compound & space group & theory & plasma frequency [eV] & rms Fermi velocity [×10⁵ m/s] & resistivity times mean free path [×10⁻¹⁶ Ω m²] & lowest plasma frequency [eV] & highest plasma frequency [eV] & resistivity times mean free path along best axis [×10⁻¹⁶ Ω m²] \\
\hline
Pd5Pt3 & R-3m & r2SCAN & 6.36 & 3.63 & 5.36 & 6.15 & 6.46 & 5.22 \\
Pd12CuBi3 & P4/mmm & r2SCAN & 2.11 & 2.52 & 34.2 & 1.82 & 2.24 & 31.2 \\
UCo$_{2}$Si$_{2}$ & I4/mmm & r2SCAN & 3.88 & 3.93 & 15.4 & 3.67 & 4.27 & 14.2 \\
Rb$_{4}$AuO & Cmcm & r²SCAN+rVV10 & 1.62 & 4.50 & 86.6 & 0.87 & 2.13 & 50.0 \\
Sb$_{5}$Se & Imm2 & r²SCAN+rVV10 & 5.75 & 9.26 & 14.6 & 2.58 & 6.97 & 10.1 \\
hexagonal Laves phase CaMg$_{2}$ & - & r2SCAN & 4.22 & 5.89 & 17.3 & 4.13 & 4.39 & 16.3 \\
TaRh$_{2}$Pd & P4/mmm & r2SCAN & 4.64 & 3.84 & 10.3 & 4.45 & 4.72 & 9.77 \\
Sc2IrAu & P4/mmm & r2SCAN & 5.93 & 7.14 & 10.2 & 4.61 & 6.49 & 8.49 \\
Ni$_{4}$GeSb & Cmcm & r2SCAN & 3.43 & 3.11 & 14.9 & 2.84 & 3.79 & 11.3 \\
BaPt$_{2}$As$_{2}$ & P2$_{1}$/m & r2SCAN & 3.95 & 4.84 & 17.0 & 2.25 & 4.69 & 12.2 \\
Y3Rh3Si2 & Pnma & r2SCAN & 1.72 & 2.07 & 37.0 & 1.35 & 2.09 & 26.9 \\
CaBi$_{2}$RhO$_{6}$ & P2$_{1}$/c & r2SCAN & 0.95 & 1.45 & 85.3 & 0.67 & 1.11 & 64.6 \\